First-principles data

HSE12s predicts that HfMoN2 (space group Pnma) has a density of states within about 0.4 eV of the Fermi level of 0.196 states/eV per atom.

OFR2 gives monoclinic Bi$_3$SeS$_3$ (space group P2$_1$/m, monoclinic) a density of states within about 0.4 eV of the Fermi level of 0.263 states/eV per atom.

DFT-HSE06 gives tetragonal CaPd$_2$Au$_4$ (space group I4/mmm, tetragonal) a density of states within about 0.4 eV of the Fermi level of 0.252 states/eV per atom.

TM gives tetragonal MgHf$_{12}$Al$_3$ (space group P4/mmm, tetragonal) a density of states within about 0.4 eV of the Fermi level of 0.828 states/eV per atom.

DFT-HSE06 predicts that Ta4NbV3C8 (space group Pmm2) has a density of states within about 0.4 eV of the Fermi level of 0.322 states/eV per atom.

v2-sregTM predicts that a Hf$_\text{Nb}$ center (15-fold site) in monoclinic Nb$_5$AlSn$_2$ (space group C2/c, monoclinic) (1 out of 20) (remark: doubtful: the cells may differ in a second way, such as a distortion that only some of them made, so their differences needn't come from the stated change) has a density of states within about 0.4 eV of the Fermi level of 0.627 states/eV per atom.

DFT-HSE06 predicts that rhombohedral La$_3$Y$_5$S$_8$ (space group R$\bar{3}$m, rhombohedral) has a density of states within about 0.4 eV of the Fermi level of 0.418 states/eV per atom.

DFT-r2SCAN gives a Va$_\text{Ni}$ (q = 0) center in tetragonal Sc$_5$Ni$_2$Bi (space group I4/mcm, tetragonal) (32-atom supercell) a density of states within about 0.4 eV of the Fermi level of 0.993 states/eV per atom.